Relaxed structures from a DFT study of an O vacancy near the interface of SiO2 on the polar faces of GaN

They can include metastable forms and reference structures, such as a clean host or a free molecule. Learned potentials proposed many of the starting structures, and made any amorphous part.

A reaction's end (Ga79H8N75O73Si33), relaxed in HSE06:
268
Lattice="11.4786 0 0 -0.4415 11.4701 0 0.483 -0.349 25.1699" pbc="T T T"
N 8.541 7.24 0.536
N 2.343 8.77 0.465
N 4.595 11.092 0.618
N 9.353 4.172 0.681
N 6.221 4.907 0.701
N 3.22 5.756 0.656
N 0.119 6.444 0.75
N 5.567 8.074 0.838
N 1.899 0.42 0.854
N 10.332 1.19 0.91
N 7.188 1.926 0.892
N 4.102 2.717 0.944
N 1.005 3.448 0.863
N 10.737 9.554 0.855
N 7.76 10.385 0.887
Ga 8.006 5.443 1.238
Ga 4.095 9.329 1.243
Ga 3.72 0.874 1.344
Ga 1.875 7.036 1.293
Ga 10.309 7.729 1.301
Ga 1.075 10.041 1.305
Ga 6.755 0.116 1.394
Ga 8.976 2.423 1.43
Ga 2.76 4.002 1.412
Ga 11.105 4.708 1.369
Ga 4.994 6.229 1.352
Ga 7.314 8.587 1.431
Ga 0.589 1.681 1.495
Ga 5.874 3.202 1.494
Ga 9.502 10.898 1.514
N 8.062 5.502 3.238
N 4.106 9.311 3.241
N 3.69 0.888 3.327
N 2.777 3.982 3.35
N 11.145 4.711 3.326
N 4.989 6.26 3.302
N 1.908 7.03 3.267
N 10.274 7.771 3.278
N 1.043 10.056 3.285
N 6.762 0.119 3.353
N 0.6 1.67 3.418
N 8.958 2.432 3.383
N 5.875 3.198 3.414
N 7.237 8.546 3.351
N 9.443 10.847 3.434
Ga 0.133 6.505 3.918
Ga 5.435 8.048 3.925
Ga 2.362 8.805 3.939
Ga 1.925 0.365 3.959
Ga 10.304 1.175 4.025
Ga 7.193 1.906 4
Ga 4.092 2.68 3.984
Ga 1.011 3.468 3.986
Ga 9.372 4.236 3.957
Ga 6.319 5.001 3.966
Ga 3.23 5.765 3.952
Ga 8.534 7.248 3.965
Ga 10.766 9.539 3.96
Ga 7.66 10.335 3.999
Ga 4.553 11.077 3.963
N 1.904 0.375 5.915
N 7.179 1.917 5.938
N 4.085 2.692 5.939
N 1.007 3.459 5.92
N 9.375 4.242 5.909
N 6.313 5.001 5.916
N 3.24 5.757 5.896
N 0.137 6.513 5.887
N 8.52 7.267 5.92
N 5.439 8.045 5.899
N 2.361 8.819 5.9
N 10.759 9.552 5.912
N 7.648 10.328 5.945
N 4.554 11.086 5.926
N 10.296 1.164 5.971
Ga 3.66 0.891 6.546
Ga 8.945 2.45 6.532
Ga 5.864 3.217 6.546
Ga 2.759 3.99 6.549
Ga 11.154 4.723 6.527
Ga 1.917 7.03 6.506
Ga 10.285 7.784 6.544
Ga 9.43 10.819 6.55
Ga 6.762 0.131 6.567
Ga 0.606 1.669 6.559
Ga 8.059 5.501 6.595
Ga 4.995 6.268 6.569
Ga 7.2 8.544 6.57
Ga 4.124 9.305 6.57
Ga 1.028 10.076 6.574
N 1.935 7.037 8.433
N 6.77 0.137 8.522
N 3.649 0.898 8.498
N 0.614 1.665 8.517
N 8.927 2.451 8.46
N 5.849 3.228 8.495
N 2.724 4.006 8.49
N 11.145 4.708 8.472
N 4.996 6.267 8.532
N 10.271 7.792 8.496
N 7.206 8.552 8.535
N 4.136 9.31 8.546
N 1.024 10.087 8.549
N 9.444 10.807 8.497
N 8.036 5.503 8.558
Ga 10.275 1.171 9.008
Ga 0.166 6.513 9
Ga 7.169 1.947 9.121
Ga 4.055 2.725 9.051
Ga 9.378 4.216 9.127
Ga 2.341 8.789 9.133
Ga 4.551 11.129 9.113
Ga 1.913 0.392 9.216
Ga 0.982 3.456 9.179
Ga 6.268 4.981 9.239
Ga 3.222 5.767 9.172
Ga 8.518 7.278 9.195
Ga 5.469 8.02 9.2
Ga 10.755 9.539 9.202
Ga 7.681 10.338 9.159
N 10.237 1.185 10.885
N 3.989 2.758 10.934
N 0.225 6.518 10.867
N 7.127 1.959 11.068
N 9.358 4.207 11.066
N 3.231 5.764 11.095
N 2.379 8.797 11.08
N 7.745 10.37 11.106
N 4.535 11.151 11.095
N 0.899 3.43 11.203
N 8.512 7.27 11.173
N 5.487 8.051 11.22
N 10.792 9.485 11.238
N 1.931 0.405 11.274
N 6.216 4.958 11.255
Ga 4.132 9.341 11.456
Ga 11.105 4.843 11.603
Ga 6.801 0.161 11.68
Ga 3.748 1.047 11.715
Ga 0.438 1.574 11.686
Ga 8.923 2.415 11.653
Ga 5.72 3.12 11.712
Ga 10.351 7.596 11.661
Ga 9.541 10.908 11.667
Ga 2.719 3.997 11.779
Ga 8.021 5.45 11.768
Ga 1.899 6.998 11.775
Ga 7.273 8.622 11.874
Ga 1.097 10.03 11.898
Ga 4.91 6.272 11.962
O 10.625 6.047 13.057
O 10.949 0.329 13.175
O 4.875 2.074 13.195
H 2.729 3.935 13.31
H 1.688 6.933 13.289
O 6.641 -0.148 13.421
O 8.946 2.002 13.417
O 8.184 5.313 13.56
O 1.463 9.745 13.639
O 7.399 8.959 13.664
O 4.755 6.418 13.787
Si 9.819 0.936 14.24
Si 9.602 5.586 14.246
Si 7.063 10.374 14.381
O 8.483 11.139 14.734
Si 4.943 2.439 14.798
O 6.036 3.652 14.89
Si 2.357 9.501 14.937
O 3.536 10.629 14.922
O 10.143 4.261 14.97
O 3.106 8.072 14.98
Si 3.904 6.677 15.136
O 3.493 2.912 15.331
O 2.808 5.477 15.335
O 9.605 6.827 15.286
O 10.577 1.687 15.454
O 5.414 1.201 15.705
O 0.971 3.5 15.706
O 6.085 10.249 15.681
Si 10.881 3.206 15.937
Si 2.483 4.017 15.943
Si 4.72 11.086 15.935
O 7.352 5.84 16.043
Si 6.759 4.317 16.18
O 1.476 9.651 16.268
Si 8.498 6.944 16.444
O 4.773 6.774 16.546
O 7.888 3.302 16.713
O 8.142 8.515 16.658
O 10.424 9.891 16.807
O 5.615 4.442 17.324
O 4.202 10.833 17.444
O 10.333 3.343 17.472
O 2.627 4.101 17.53
Si 0.418 9.619 17.454
Si 8.96 9.666 17.467
O 8.036 10.978 17.665
Si 5.259 5.934 17.866
O 9.092 6.48 17.875
Si 8.806 3.206 18.052
O 0.465 8.169 18.2
O 0.799 10.809 18.5
O 6.587 6.426 18.709
O 8.552 1.821 18.822
Si 2.727 4.878 18.922
O 4.049 5.823 18.929
Si 4.814 -0.107 18.96
Si 7.944 0.335 18.969
O 9.34 9.231 18.987
O 6.354 0.343 19.108
O 8.354 4.367 19.098
Si 8.126 5.973 19.074
O 3.924 1.231 19.192
O 1.44 5.831 19.164
Si 0.95 7.336 19.503
Si 1.089 -0.091 20.012
O 2.868 3.692 19.995
O 3.935 10.148 19.959
O 2.218 8.122 20.114
O 1.567 1.442 20.197
Si 3.057 2.111 20.25
Si 9.359 10.139 20.334
O 8.049 11.073 20.314
O 8.6 6.625 20.47
O 10.592 11.172 20.45
O 11.21 7.2 20.579
Si 2.77 9.451 20.853
O 1.567 10.511 21.009
Si 9.77 7.412 21.269
O 9.427 8.986 21.45
O 3.863 2.077 21.644
O 5.408 0.019 22.34
O 3.154 8.973 22.346
H 3.914 7.198 22.685
Si 4.78 1.42 22.784
O 9.742 6.854 22.816
O 4.849 4.689 23.316
O 3.298 6.897 23.365
O 10.922 4.626 23.505
O 5.513 8.8 23.504
O 9.822 2.176 23.61
O 5.872 2.332 23.552
O 8.278 4.246 23.572
O 0.94 7.629 23.577
O 1.152 1.046 23.7
O 2.15 4.715 23.747
O 7.179 6.533 23.694
Si 2.302 8.495 23.721
O 7.721 -0.304 23.847
Ga 5.548 10.601 23.788
O 9.888 10.633 23.838
O 3.708 0.905 23.943
Ga 6.492 4.076 23.901
Ga 0.689 5.842 23.946
O 8.22 8.662 23.866
O 1.703 10.047 23.939
Si 9.725 3.715 24.018
Si 3.588 5.335 24.025
Si 8.672 7.121 23.977
Ga 10.895 0.857 24.109
Si 2.328 0.14 24.258
H 5.027 6.522 24.323
Si 6.014 7.528 24.276
Si 8.435 10.19 24.296
H 7.65 1.545 25.038
H 1.518 3.097 25.009
H 11.183 9.29 25.006
H 4.683 2.367 25.098
